Computed values

r2SCAN meta-GGA run on a-InGaZnO4 (low density, 5.24 g/cc), O atom (bonded to 1 In and 2 Zn; 2.64 Å from the defect) at interstitial H (charge -1; as H on metal; nearest metals In at 1.9 Å, In at 2.1 Å, Ga at 3.1 Å, Zn at 3.3 Å and Zn at 3.5 Å) (remark: not checked against measurements; a learned potential made the glass; usually not the lowest form at this charge; without the cell's charged background, about 0.2 eV higher per unit of positive charge; with the core hole its sign may differ) finished: O 1s BE shift (initial state only) vs. mean O BE of the defect-free film = -0.33 eV, initial-state O 1s core-level binding energy shift relative to the same atom in the defect-free structure = -0.10 eV